{"compound": "reaction Pt(acac)* + H* → Pt* + Hacac* on Si-terminated PtSi(011) (axes b < a < c)", "system": "Hacac: acetylacetone (enol), acac: acetylacetonate", "method": "rev-vdW-DF2", "remark": "the barrier may be far too high, as the path may not begin at the reactant's lowest pose", "Pt-O bond length in the transition state (breaking bond) [Å]": 3.99, "r(O···H) of the newly forming bond in the transition structure [Å]": 1.21, "modulus of the imaginary harmonic frequency of the transition structure on a rigid slab [cm^-1]": 984, "total net Bader charge of the adsorbed species in the TS geometry [e]": -1.35, "ZPE correction to E_a,fwd [eV]": -0.08}
{"compound": "Ta", "space_group": "Im-3m, #229", "system": "unsupported nanowire of diameter 0.98 nm with its axis along [111], made, 12 atoms per repeat", "method": "PBEsol on rescaled r2SCAN geometries", "remark": "functionals differ widely on its moments", "DOS at E_F [states/(eV atom)]": 1.51}
{"compound": "a-HfO2 on a-InGaZn4O7", "system": "O vacancy with 2 N in place of 2 O beside it (charge +2; 0.8 Å into the amorphous InGaZn4O7 from the interface; nearest its centre are N at 0.4 Å, N at 1.1 Å and Hf at 2.0 Å) in a stack", "method": "PBEsol on HSE06 geometries", "remark": "atoms' shifts narrowly missed their lab check; one small model of the interface; includes a wider rearrangement of the stack; atoms move off their sites", "defect-induced initial-state O 1s binding-energy shift for one atom 3.4 Å from the defect center (2nd highest value among 5 site types at that distance) [eV]": 0.57, "defect-induced initial-state O 1s binding-energy shift for one atom 3.4 Å from the defect center (highest value among 5 site types at that distance) [eV]": 0.78, "defect-induced O 1s BE shift without final-state effects (one atom 3.5 Å from the defect center, lower signed value of the 2 site types there) [eV]": 0.49, "initial-state O 1s core-electron binding energy shift (ΔCEBE) induced by the defect on one atom lying 3.5 Å from its centre, the higher in value of 2 classes at that radius [eV]": 0.82, "initial-state contribution to the defect-induced O 1s binding-energy shift of an atom 3.7 Å from the defect's center [eV]": 0.29, "initial-state contribution to the defect-induced O 1s binding-energy shift of an atom 4.1 Å from the defect's center [eV]": -0.28}
{"compound": "gas-phase protolytic ligand exchange between TiI4 and HN(CH3)2 forming Ti(N(CH3)2)I3 and HI", "method": "ωB97M-V//ωB97X-D3(BJ)", "Eckart tunnelling correction κ for the highest-energy TS at 100 °C": 1.6, "Eckart tunnelling correction κ for the highest-energy TS at 200 °C": 1.3, "Eckart tunnelling correction κ for the highest-energy TS at 300 °C": 1.2, "Eckart tunnelling correction κ for the highest-energy TS at 400 °C": 1.2}